| Compound | Space group | Case | Theory | Remark | Result |
|---|---|---|---|---|---|
| SnHfSiO6 | P2 | +2% uniaxial strain along [010], other dimensions held | PET-OMAD-S (machine-learned potential) | - | E_strain 2.429 meV atom⁻¹; axial stress under uniaxial loading (tensile positive) 1.980 GPa |
| Al3P2As | P3m1, no. 156 | - | MACE-MPA-0 (machine-learned potential) | - | arithmetic mean of the Voigt and Reuss shear moduli 41.08 GPa; aggregate Young's modulus Y (VRH) 107.4 GPa; single-crystal elastic constant C11 157.2 GPa; single-crystal elastic constant C12 64.92 GPa; single-crystal elastic constant C13 55.11 GPa; single-crystal elastic constant C33 169.1 GPa |
| Ge4SSeTe2 | Pm | - | LDA | doubtful | electron band mass 0.22 m_0 |
| Ge3Si5 | P3m1 | +1.12% shear strain between [1-100] and [0001] | PBEsol | - | E_strain 0.366 meV atom⁻¹; shear stress component 0.497 GPa |
| AlGa2Sb3 | Imm2, no. 44 | P = 8 GPa | PET-OMat-S (machine-learned potential) | - | arithmetic mean of the Voigt and Reuss shear moduli 29.29 GPa; aggregate Young's modulus Y (VRH) 78.40 GPa; Hill-averaged Poisson ratio 0.339; polycrystalline P-wave velocity 4.643 km/s; polycrystalline shear wave velocity 2.294 km/s; Θ_D (elastic) 257.4 K |
| Ru6Ge2Si | P-6, no. 174 | - | PBEsol | - | mean density of states in a window of roughly ±0.2 eV centred on E_F 0.801 states/eV per atom |
| 2H-CuGaO2 | P63/mmc | +1.6% biaxial strain in the (0001) plane | PBE | - | E_strain 4.202 meV atom⁻¹; average of the two in-plane principal stresses (tension taken as positive) 3.872 GPa |
| Pt4S5Te2Se | - | sheet | r²SCAN | doubtful | E_vac − E_CBM 4.2 eV |